Calculated properties

We ran scalar-relativistic LDA on the calcium–platinum neutral-atom pair in isolation (lowest electronic state found, relative to the separate atoms) (remark: not checked against measurements; lacks spin-orbit coupling, which matters here) and found that its interatomic potential at 1 Å is 140.5 eV, its interatomic potential at 1.1 Å is 86.11 eV, its interatomic potential at 1.2 Å is 52.20 eV, its interatomic potential at 1.3 Å is 30.64 eV, its interatomic potential at 1.4 Å is 16.91 eV and its interatomic potential at 1.5 Å is 8.214 eV.

When the gas-phase reaction PdCp(allyl) + NH3 → Pd(allyl)(NH2) + CpH is calculated with transition-state theory on PBE0-D3(BJ) (remark: not checked against measurements; the saddle lies below the separated products; the barrier from the reactants' complex may be much higher), the common logarithm of the pseudo-unimolecular rate constant in s⁻¹ at 200 °C with the co-reactant at 100 Pa is -6.2, the common logarithm of the pseudo-unimolecular rate constant in s⁻¹ at 300 °C with the co-reactant at 100 Pa is -4.7 and the common logarithm of the pseudo-unimolecular rate constant in s⁻¹ at 400 °C with the co-reactant at 100 Pa is -3.6.